First-principles data

compound  space group  method  unit cell dimension a [Å]  experiment
SiC  F4̄3m  RPBE  4.399  a = 4.357 Å (3C)